{"formula": "rhombohedral LAO", "sg": "R-3c", "case": "nitrogen on the oxygen site paired with nitrogen on the oxygen site, charge state 0", "xc": "r2SCAN", "remark": "such values missed their lab check, which had only other elements", "initial-state La 3d BE shift vs. pristine bulk (one atom, 4.6 Å from defect center) [eV]": -0.19}
{"formula": "hexagonal lanthana", "sg": "P-3m1", "case": "yttrium on the lanthanum site paired with germanium on the lanthanum site, charge state +1", "xc": "r2SCAN", "remark": "such values missed their lab check, which had only other elements", "initial-state La 3d core-level shift (CLS) in binding energy vs. pristine bulk, mean over 2 atoms 3.2 Å from the defect centre [eV]": 0.29, "initial-state La 3d core-level shift (CLS) in binding energy vs. pristine bulk, mean over 2 atoms 3.6 Å from the defect centre [eV]": 0.29}